mTASK run on beta-Mn-type Mo3Co2N, neutral nitrogen vacancy (V(N)), 24-atom cell finished: electronic density of states near the Fermi level (within about 0.4 eV) = 0.790 states/eV per atom, near-EF spin polarization = -33.80 %, net μ_spin per cell = 13.86 μB, maximum site-projected spin moment = 1.975 μB
vdW-DF run on Cu8P [I4/mmm, no. 139] finished: electronic density of states near the Fermi level (within about 0.4 eV) = 0.302 states/eV per atom
GGA-PBEsol run on ScRhGa5 [P4/mmm, no. 123] finished: electronic density of states near the Fermi level (within about 0.4 eV) = 0.304 states/eV per atom
r²SCAN run on CoRhNi4Al8 [P2/m, no. 10] finished: electronic density of states near the Fermi level (within about 0.4 eV) = 0.235 states/eV per atom, ΔE_mix vs. R-3m CoNi2Al4 and R-3m RhNi2Al4 = 1.928 meV atom⁻¹
vdW-DF3-opt1 run on hexagonal NiSe [P63/mmc] finished: electronic density of states near the Fermi level (within about 0.4 eV) = 0.694 states/eV per atom
HSE06 run on Sn2AsTe [P-3m1, no. 164], phosphorus-for-tellurium substitution (P(Te)) (site 2 of 2), 1 in 9 finished: electronic density of states near the Fermi level (within about 0.4 eV) = 0.395 states/eV per atom
GGA-PBEsol run on MoFeRh14 [P4/mmm, no. 123] finished: electronic density of states near the Fermi level (within about 0.4 eV) = 1.197 states/eV per atom, near-EF spin polarization = 3.39 %, maximum site-projected spin moment = 2.917 μB
MS-B86bl run on MgNi3 [P-4m2, no. 115], neutral nickel vacancy (V(Ni)) (12-fold site), 24-atom cell finished: electronic density of states near the Fermi level (within about 0.4 eV) = 1.137 states/eV per atom